L12 lanthanum tristannide | PBEsol + Boltzmann transport with electron-phonon scattering (remark: the same calculation in r2SCAN missed its lab check on Hall coefficients for a constant mean free path; may not be converged) | ordinary weak-field Hall coefficient at 295 K (negative if electron-like): -0.039 ×10⁻¹⁰ m³/C
Al (space group Fm-3m), in uniaxial strain normal to (111), lateral lattice held | DFT-r2SCAN (remark: past the first instability in r2SCAN) | volume change (at 18% tensile strain): 18.0 % | volume change (at 21% tensile strain): 21.0 % | volume change (at 24% tensile strain): 24.0 % | volume change (at 27% tensile strain): 27.0 %
perovskite BaTiO3 with 2 Zr for Ti in 8 formula units, one quasi-random cell, stress-free, space group Cm, pseudocubic axes a ≤ b ≤ c | r2SCAN+rVV10 (remark: not checked against measurements; the cell is polar, so this may be a frozen ferroelectric's response; includes local shifts around the defects) | ionic polarization from formal charges: 21.4 μC/cm²
reaction Al(C2H5)2(Cp)* → Al(C2H5)2* + (Cp)* on Al/Sc-terminated Al3Sc(111) | harmonic transition-state theory on r2SCAN+rVV10//rev-vdW-DF2 (remark: the same calculation in rev-vdW-DF2 missed its lab check on barriers) | log10 of the forward rate constant in s⁻¹ (200 °C): 10.3 | log10 of the forward rate constant in s⁻¹ (300 °C): 10.9 | log10 of the forward rate constant in s⁻¹ (400 °C): 11.3 | log10 of the backward rate constant in s⁻¹ (300 °C, per site at unit coverages): 1.8 | log10 of the reaction probability per collision from the gas (300 °C): 0.0
bare TiN(100) versus amorphous SiO2 with 4.1 OH per nm², initial uptake of tricarbonyl(trimethylenemethane)ruthenium after the inhibitor acetylacetone (enol) (100 Pa; a layer with a one-molecule gap in each cell wherever it stays), precursor at 10 Pa | transition-state theory on r2SCAN+rVV10 (no better than guessing on published processes) (remark: this method missed its lab check on sticking probabilities; first steps on ideal surfaces, not a film's selectivity; one patch of a glass that a learned potential made; the reference surface relaxed to a lower form; the slab has a lower form; this approach missed its lab check on selectivity; uptake on TiN(100) may be too low) | log10 of the uptake rate on TiN(100) over that on SiO2 (150 °C): -22.3
dissociative attachment of a free electron to Si(SiH3)F3 (gas phase, products Si(SiH3)F2⁻ and F) | CCSD(T)//ωB97X-D3(BJ) (remark: not checked against measurements) | thermochemical threshold energy at 0 K: 4.95 eV
aqueous reaction H2O + [B(OH)3(OSiH3)]⁻ → [B(OH)4]⁻ + SiH3(OH), in pure water, 1 M undissociated molecules, continuum solvation only | r2SCAN-D4/SMD//B3LYP-D4 (remark: checked against only a few measurements) | Gibbs energy of reaction at 25 °C: 7.7 kJ/mol
amorphous In-Zn oxide (In:Zn = 1:2), O atom (bonded to 3 In and 2 Zn; 2.98 Å from the defect) at interstitial H (charge -1; as a hydroxyl; nearest metals Zn at 2.4 Å, Zn at 2.5 Å, In at 2.6 Å, In at 2.6 Å and In at 2.8 Å) | HSE06 on r2SCAN geometries (remark: such values missed their lab check; a learned potential made the glass; it may ionize in a larger cell; metals trap two of the electrons, and in HSE06 such forms are almost never as stable as charge +1; includes a lasting rearrangement of the glass) | quadrupole coupling C_Q of ¹⁷O: -2.19 MHz
reaction C2H6* → C2H5* + H* on Si-terminated ZrSi2(021) (axes c < a < b) | r2SCAN+rVV10//rev-vdW-DF2 (remark: not checked against measurements) | reaction energy (each species adsorbed separately): -0.96 eV
gas-phase reaction Ru(EtCp)(dmpd) + NH3 → Ru(EtCp)(NH2) + Hdmpd, dmpd: 2,4-dimethylpentadienyl | CCSD(T)//PBE0-D3(BJ) (remark: not checked against measurements) | reaction enthalpy at 298 K: 228.6 kJ/mol
AlMe2Cl adsorbed on Ge(100)-(2×1), with one SH and one H on each dimer, and every SH on the same side of the row, molecular adsorbate, areal density 0.78 nm⁻² | HSE06-D3//r2SCAN+rVV10 (remark: not checked against measurements; counts from the monomer, though the vapour can be largely dimers) | adsorption energy (negative if bound): -1.13 eV
elementary step Mo(NH3)F6* → Mo(NH3)F5* + F* on β-Mo2N(001) (Mo/N termination) | r2SCAN+rVV10//rev-vdW-DF2 (remark: the same calculation in rev-vdW-DF2 missed its lab check; may include the slab's own magnetism; the program warned about an electronic state) | activation barrier from the adsorbed reactant: 0.21 eV
methylated amorphous SiO2 (a model of SiOCH), with 2.8 Si-CH3 and 1.4 OH per nm², carrying the product of O-H* + Ru(cymene)(chd) → O-Ru(cymene)(chd·H)*, H2 adsorbed, supercell area of 1.45 nm² | optB88-vdW//r2SCAN+rVV10 (remark: not checked against measurements; one patch of a glass that a learned potential made; the slab may have a lower form) | molecular adsorption energy (negative if bound): -0.11 eV
SiO2 on polar-face GaN, Ga atom (bonded to 4 N at 1.84 to 1.97 Å; 1.8 Å from the defect's centre; 1.5 Å into the GaN from the interface at the N face (000-1) of GaN) at an N dangling bond (backed by three Ga) (charge -1; 1.0 Å into the GaN from the interface at the N face (000-1) of GaN) in a stack | HSE06 ΔSCF (remark: atoms' shifts narrowly missed their lab check; one small model of the interface) | core-level Ga 2p binding-energy shift (relative to the mean line inside the GaN without the defect): -1.06 eV
substitutional Zn at a lattice site 2.3 Å below the stepped Ru(10-15) surface | r2SCAN+rVV10 on rescaled rev-vdW-DF2 geometries (remark: the same calculation in rev-vdW-DF2 missed its lab check on pure metals) | substitution energy (Zn taken from solid Zn, Ru returned to solid Ru): 0.15 eV | segregation energy (from the like site 3.9 Å deep, negative if this site is favored): -0.19 eV
anatase-phase TiO2 with 1 In substituted for Ti and 1 H inserted interstitially in a cell of 8 formula units, stress-free, lowest-energy arrangement identified | r2SCAN+rVV10 (remark: this method missed its lab check; these methods wrongly put other TiO2 phases below rutile) | energy relative to the rutile phase: 46.7 meV per formula unit
amorphous InGaZnO4 (cooled at 3 K/ps), O atom (bonded to 1 In, 1 Ga and 2 Zn; 2.50 Å from the defect) at an O vacancy holding one H (charge -1; as H on metal; the missing O was bonded to 2 Ga and 1 Zn; nearest metals Zn at 1.4 Å, Ga at 1.4 Å, Ga at 2.0 Å, Zn at 3.4 Å and Zn at 3.7 Å) | DFT-r2SCAN (remark: such values missed their lab check; a learned potential made the glass; it may ionize in a larger cell; metals trap two of the electrons, and in HSE06 such forms are almost never as stable as charge +1) | quadrupole coupling C_Q of ¹⁷O: 1.96 MHz | field-gradient asymmetry η: 0.53
HF adsorbed on Mo(110) precovered with 7.1 F per nm², 1.12 nm² cell | rev-vdW-DF2 (remark: this method missed its lab check on clean surfaces; the layer rearranges into a higher form than its reference, and a lower one may exist; an adsorbed state may be short-lived) | adsorption energy (negative if bound): -0.32 eV | change in adsorption energy from the clean surface (positive if weaker): -0.01 eV
acid dissociation [Ni(OH)2(H2O)4]⁺ ⇌ [Ni(OH)3(H2O)3] + H⁺ in water | PBE0-D3(BJ)/SMD//B3LYP-D4 with no outer waters and a literature proton hydration energy (remark: the same calculation in ωB97M-V/SMD missed its lab check; the method's mean absolute error on like measurements is 4.1 log units) | pKa at 25 °C: 6.2
2×1-reconstructed Si(001), otherwise H-terminated, reaction SiH3Cl(g) → SiH2Cl* + H* (dissociative adsorption) at the two atoms of one dimer (bare Si and bare Si), surface supercell of 2.36 nm² | transition-state theory on HSE06-D3(BJ)//r2SCAN+rVV10 (remark: r2SCAN+rVV10 missed its lab check on barriers) | log10 of the rate constant of crossing the barrier in s⁻¹ (from the adsorbed state, 1000 °C): 11.9
the gas-phase ion-pair formation e⁻ + Fe(C2H4)(CO)3 → Fe(C2H4)(CO)2⁻ + CO⁺ + e⁻ | r2SCAN-D4//ωB97X-D3(BJ) (remark: not checked against measurements; a ground state's spin is unsure) | thermochemical threshold energy at 0 K: 13.53 eV
monoclinic zirconia, Zn replacing Zr, BTE-RTA, T = 300 K, q = -2, n_def = 1e20 cm⁻³, carrier-phonon scattering not included | r2SCAN + T-matrix and Boltzmann transport (remark: this method missed its lab check on dopants that give free carriers; the defect's scattering is probably a little low; the host's anharmonic force constants fit less well than usual) | phonon frequency (below which 50% of the heat is carried): 2.8 THz | phonon mean free path (below which 50% of the heat is carried): 16 nm
ordered Hf0.5Zr0.5O2 (space group Pc), O vacancy, -2 charge state, polar o-phase, Hf and Zr ordered on alternate (001) planes, O site with O–Hf = 2.13–2.25 Å (×2) and O–Zr = 2.13–2.26 Å (×2) | DFT-r2SCAN (remark: such values missed their lab check) | initial-state O 1s binding-energy shift from the perfect crystal (one atom 3.9 Å from the defect's centre): -0.43 eV | initial-state O 1s binding-energy shift from the perfect crystal (one atom 4.2 Å from the defect's centre): -0.55 eV
F dopant at the O site of amorphous In-Zn-O with cation ratio In:Zn = 1:1, O site originally coordinated by Zn (1.93 Å) and three In (2.11, 2.13 and 2.62 Å) | HSE06 (relaxed in HSE06) (remark: a learned potential made the glass; not checked against measurements; one site in one model) | transition level below conduction band (+1/-1): -1.40 eV
shorted MIM capacitor with a wurtzite AlN(0001) dielectric and Pd(111) electrodes, thickness = 8 cation planes, misfit strain applied to the fcc Pd electrodes, abrupt interfaces and a single domain assumed | LDA on r2SCAN+rVV10 geometries (remark: the same calculation in r2SCAN+rVV10 missed its lab check; includes any change in the interface's bonding) | change in the electron barrier on polarization switching (pointing away from the electrode minus toward it): 0.38 eV
amorphous indium gallium zinc oxide with an atomic ratio of In:Ga:Zn = 2:1:1, In atom (bonded to 5 O at 2.05 to 2.17 Å), pristine, quenched model 1 | LAK on r2SCAN geometries (remark: such values missed their lab check, which had only other elements; a learned potential made the glass) | quadrupole coupling C_Q of ¹¹⁵In: 250 MHz
the reaction AlH(CH3)2* + TiCl4* → AlH(CH3)2Cl* + TiCl3* on Al-terminated Al3Ti(110) | RPBE//rev-vdW-DF2 (remark: the program warned about an electronic state) | activation barrier from the separately adsorbed reactants: 0.59 eV
reaction [Sn(OH)6]²⁻ + Cl⁻ + H⁺ ⇌ [SnCl(OH)5]²⁻ + H2O in aqueous solution | DLPNO-CCSD(T)/CBS//B3LYP-D4 plus ωB97M-V/SMD solvation with no outer waters and a literature proton hydration energy (remark: not checked against measurements, and ωB97M-V/SMD's mean absolute error on binding constants is 8.1 log units) | log10 of the equilibrium constant at 25 °C: 15.6
amorphous phase of HfSiO4, one H2O molecule, bottleneck geometry for a single cell: centre to nearest atom of the empty glass 1.82 Å, ring composition 2 Hf, 5 Si and 7 O, shortest guest–glass separation H···O 1.77 Å | transition-state theory on r2SCAN+rVV10 (remark: not checked against measurements; a learned potential made the glass; may hold only below about 10^-9 Pa; for the intact gas, which may also react with the glass; uncertain by an order of magnitude or more; a real film may be far more permeable) | log10 of the permeability in mol/(m s Pa) (that cell's, dilute gas, 25 °C): -19.6
Σ11 (113)[1-10] symmetric tilt grain boundary in CsCl-type RhAl | RPBE (remark: not checked against measurements) | work of separation: 2.78 J/m²
gas-phase DEA reaction e⁻ + WBr → W + Br⁻ | r2SCAN-D4//ωB97X-D3(BJ) (remark: not checked against measurements; a ground state's spin is unsure) | thermochemical threshold energy at 0 K: 0.31 eV
β-Si3N4(10-10) surface with 4.5 NH2 groups and 4.5 NH groups per nm², etch step (*N)3Si(NH2) + HF(g) → (*N)3SiF + NH3(g) (HF replacing NH2, with a neighbouring group of the surface as the proton's relay), in-plane cell area of 1.32 nm² | RPBE//r2SCAN+rVV10 (remark: r2SCAN+rVV10 missed its lab check on barriers; a higher saddle may lie on the way; the saddle covers only part of the step) | activation barrier (from the adsorbed state): 0.79 eV | transition-state energy (relative to the separated reactants): 0.27 eV | reverse barrier (from the adsorbed products): 1.48 eV